Computed values

r2SCAN run on Ta₂N (space group #162), Ru diffusion via vacancies, substitutional on the Ta site, paired with V_Ta (remark: not checked against measurements) finished: solute-vacancy binding energy (positive if they attract) = 0.61 eV
PBEsol on r²SCAN geometries run on Al₃Ti (space group #139), Na diffusion via vacancies, substitutional on the Al site, paired with V_Al (remark: not checked against measurements; the host rearranges differently round the pair and the lone vacancy) finished: solute-vacancy binding energy (positive if they attract) = 0.07 eV
optB86b-vdW on r²SCAN geometries run on RuAl (space group Pm-3m), Li migration by the vacancy mechanism, on Ru's site, paired with a vacancy of Ru (remark: not checked against measurements) finished: solute-vacancy binding energy (positive if they attract) = 0.23 eV
optB86b-vdW on r²SCAN geometries run on TiSi₂ (space group #70), Zn diffusion via vacancies, on the Si sublattice, in a pair with one Si vacancy, cell setting with a < b < c (remark: not checked against measurements) finished: solute-vacancy binding energy (positive if they attract) = 0.18 eV
optB86b-vdW on r²SCAN geometries run on AlNi (space group #221), Ge diffusion via vacancies, substitutional on the Al site, paired with V_Al (remark: not checked against measurements) finished: solute-vacancy binding energy (positive if they attract) = 0.22 eV
PBEsol on r²SCAN geometries run on TaC (space group #225), Ni diffusion via vacancies, substitutional on the Ta site, paired with V_Ta (remark: not checked against measurements) finished: solute-vacancy binding energy (positive if they attract) = -0.12 eV
optB86b-vdW on r²SCAN geometries run on TiB₂ (space group #191), Ru diffusion via vacancies, substitutional on the Ti site, paired with V_Ti (remark: not checked against measurements; may not be converged with the cell's size) finished: solute-vacancy binding energy (positive if they attract) = 0.75 eV
PBEsol on r²SCAN geometries run on WC (space group #187), Ag diffusion via vacancies, substitutional on the W site, paired with V_W (remark: not checked against measurements) finished: solute-vacancy binding energy (positive if they attract) = 1.03 eV
RPBE on r²SCAN geometries run on TiC (space group #225), Si diffusion via vacancies, substitutional on the C site, paired with V_C (remark: not checked against measurements) finished: solute-vacancy binding energy (positive if they attract) = 0.09 eV
optB86b-vdW on r²SCAN geometries run on WSi₂ (space group #139), Ag diffusion via vacancies, substitutional on the W site, paired with V_W (remark: not checked against measurements; may not be converged with the cell's size) finished: solute-vacancy binding energy (positive if they attract) = 0.37 eV
PBEsol on r²SCAN geometries run on TaSi₂ (space group #180), Na diffusion via vacancies, substitutional on the Si site, paired with V_Si (remark: not checked against measurements) finished: solute-vacancy binding energy (positive if they attract) = 0.52 eV
optB86b-vdW on r²SCAN geometries run on CoSi2 (space group Fm-3m), Ni migration by the vacancy mechanism, on Co's site, paired with a vacancy of Co (remark: not checked against measurements) finished: solute-vacancy binding energy (positive if they attract) = -0.01 eV
r2SCAN run on NbN (space group P-6m2), Al migration by the vacancy mechanism, on Nb's site, paired with a vacancy of Nb (remark: not checked against measurements) finished: solute-vacancy binding energy (positive if they attract) = 0.70 eV
PBEsol on r²SCAN geometries run on MoSi₂ (space group #139), Pt diffusion via vacancies, substitutional on the Si site, paired with V_Si (remark: not checked against measurements; may not be converged with the cell's size) finished: solute-vacancy binding energy (positive if they attract) = 0.25 eV
RPBE on r²SCAN geometries run on MoC (space group #187), Cu diffusion via vacancies, substitutional on the Mo site, paired with V_Mo (remark: not checked against measurements) finished: solute-vacancy binding energy (positive if they attract) = 0.53 eV
RPBE on r²SCAN geometries run on Al₂Cu (space group #140), Ni diffusion via vacancies, substitutional on the Al site, paired with V_Al (remark: not checked against measurements) finished: solute-vacancy binding energy (positive if they attract) = 0.28 eV
r2SCAN run on ScAl₃ (space group #221), Ta diffusion via vacancies, substitutional on the Al site, paired with V_Al (remark: not checked against measurements) finished: solute-vacancy binding energy (positive if they attract) = 0.10 eV
PBEsol on r²SCAN geometries run on MoN (space group Pnma), Co migration by the vacancy mechanism, on Mo's site, paired with a vacancy of Mo, axes b < c < a (remark: not checked against measurements; the perfect host can distort, which makes this less sure) finished: solute-vacancy binding energy (positive if they attract) = -0.07 eV
PBEsol on r²SCAN geometries run on MoP (space group #187), Cu diffusion via vacancies, substitutional on the P site, paired with V_P (remark: not checked against measurements) finished: solute-vacancy binding energy (positive if they attract) = -0.03 eV
PBEsol on r²SCAN geometries run on RuTi (space group Pm-3m), W migration by the vacancy mechanism, on Ru's site, paired with a vacancy of Ru (remark: not checked against measurements) finished: solute-vacancy binding energy (positive if they attract) = -0.04 eV
RPBE on r²SCAN geometries run on HfN (space group Fm-3m), Al migration by the vacancy mechanism, on Hf's site, paired with a vacancy of Hf (remark: not checked against measurements) finished: solute-vacancy binding energy (positive if they attract) = 0.24 eV
r2SCAN run on Mo₂C (space group #60), Al diffusion via vacancies, Mo-site substitution plus Mo vacancy, a < c < b cell convention (remark: not checked against measurements) finished: solute-vacancy binding energy (positive if they attract) = 0.09 eV
RPBE on r²SCAN geometries run on Ta₂C (space group #164), Cu diffusion via vacancies, substitutional on the Ta site, paired with V_Ta (remark: not checked against measurements) finished: solute-vacancy binding energy (positive if they attract) = 0.89 eV
RPBE on r²SCAN geometries run on TiN (space group #225), Fe diffusion via vacancies, substitutional on the N site, paired with V_N (remark: not checked against measurements) finished: solute-vacancy binding energy (positive if they attract) = 0.02 eV
r2SCAN run on V₂N (space group #162), Ru diffusion via vacancies, on the V sublattice, in a pair with one V vacancy (remark: not checked against measurements) finished: solute-vacancy binding energy (positive if they attract) = 0.41 eV
PBEsol on r²SCAN geometries run on Ti2N (space group P42/mnm), Ag migration by the vacancy mechanism, on Ti's site, paired with a vacancy of Ti (remark: not checked against measurements; the host rearranges differently round the pair and the lone vacancy) finished: solute-vacancy binding energy (positive if they attract) = 0.76 eV
RPBE on r²SCAN geometries run on TaN (space group #187), Cu diffusion via vacancies, substitutional on the Ta site, paired with V_Ta (remark: not checked against measurements) finished: solute-vacancy binding energy (positive if they attract) = 0.64 eV
r2SCAN run on ZrN (space group Fm-3m), Cu migration by the vacancy mechanism, on Zr's site, paired with a vacancy of Zr (remark: not checked against measurements) finished: solute-vacancy binding energy (positive if they attract) = 0.21 eV
PBEsol on r²SCAN geometries run on AlV₂C (space group #194), Co diffusion via vacancies, substitutional on the Al site, paired with V_Al (remark: not checked against measurements) finished: solute-vacancy binding energy (positive if they attract) = -0.07 eV
optB86b-vdW on r²SCAN geometries run on TaTiN₂ (space group #141), Ni diffusion via vacancies, atomically ordered alloy, impurity substituting for nitrogen and paired with a vacant nitrogen site (remark: not checked against measurements) finished: solute-vacancy binding energy (positive if they attract) = 0.48 eV
r2SCAN run on Nb₂N (space group #162), Al diffusion via vacancies, substitutional on the Nb site, paired with V_Nb (remark: not checked against measurements) finished: solute-vacancy binding energy (positive if they attract) = 0.07 eV
PBEsol on r²SCAN geometries run on Ti (space group #194), Mo diffusion via vacancies, substitutional on the Ti site, paired with V_Ti (remark: not checked against measurements) finished: solute-vacancy binding energy (positive if they attract) = 0.13 eV